{"compound": "initially unpassivated platinum (110) surface with chlorine adsorbed to an areal density of 6.9 atoms/nm²", "system": "surface unit cell of 0.87 nm²", "method": "r2SCAN+rVV10", "remark": "its electronic state is in doubt; r2SCAN+rVV10's magnetism here may be an artefact", "average Bader charge on added Cl atoms coordinated to 2 Pt [e]": -0.30, "mean length of the Cl-Pt bonds formed by added Cl with Pt coordination number 2 [angstrom]": 2.414}
{"compound": "initially bare wurtzite ZnO(10-10) after replacing 4.5 O per nm² by 2 Cl apiece", "system": "surface unit cell of 1.34 nm²", "method": "r2SCAN+rVV10", "remark": "a rebuilt layer, which a real surface needn't reach", "average Bader charge on added Cl atoms coordinated to 2 Zn [e]": -0.60, "mean length of the Cl-Zn bonds formed by added Cl with Zn coordination number 2 [angstrom]": 2.291}
{"compound": "originally adsorbate-free (111) facet of bixbyite Y2O3 after an uptake of 9.3 HCl per nm²", "system": "surface unit cell of 1.94 nm²", "method": "r2SCAN+rVV10", "remark": "a rebuilt layer, which a real surface needn't reach", "average Bader charge on added Cl atoms coordinated to 2 Y [e]": -0.76, "mean length of the Cl-Y bonds formed by added Cl with Y coordination number 2 [angstrom]": 2.745}
{"compound": "initially clean NiO(100) with 0.7 nm⁻² of O replaced, each by 2 Cl", "system": "surface unit cell of 1.38 nm²", "method": "r2SCAN+rVV10", "average Bader charge on added Cl atoms coordinated to 4 Ni [e]": -0.64, "mean length of the Cl-Ni bonds formed by added Cl with Ni coordination number 4 [angstrom]": 2.416}